Simulation summary

[rev-vdW-DF2] Rh(cyclo[CCHCHCHCH]) adsorbed on Rh(111): shortest bond from adsorbate Rh to surface Rh = 2.55 Å, shortest bond from adsorbate C to surface Rh = 2.06 Å, Rh-C bond length within the adsorbate = 1.99 Å, longest C-C bond length within the adsorbate = 1.49 Å